Calculated properties

At the r²SCAN+rVV10 level, Sn(NMe2)4 adsorbed on hydroxylated monoclinic HfO2(-111), with 2.3 terminal OH and 2.3 bridging OH per nm² (coverage 0.76 per nm², intact) (remark: not checked against measurements; at best metastable, as a reacted form is lower in r2SCAN+rVV10) shows an electronic adsorption energy ΔE_ads, exothermic negative of -2.40 eV. At the r²SCAN+rVV10 level, SiMeCl3 adsorbed on Si(100)-(2×1), with one Cl on each dimer atom (coverage 0.85 per nm², intact) (remark: not checked against measurements) shows an electronic adsorption energy ΔE_ads, exothermic negative of -0.30 eV. At the r²SCAN+rVV10 level, SF6 adsorbed on bare α-quartz SiO2(0001), closed by siloxane bridges (coverage 0.70 per nm², intact) (remark: not checked against measurements) shows an electronic adsorption energy ΔE_ads, exothermic negative of -0.24 eV. At the ωB97M-V//r²SCAN+rVV10 level, HI precursor or reactant on a fluorinated α-Al2O3(0001) surface with 15.3 bridging fluorine atoms per nm² (coverage 0.73 per nm², intact) (remark: not checked against measurements) shows an electronic adsorption energy ΔE_ads, exothermic negative of -0.17 eV.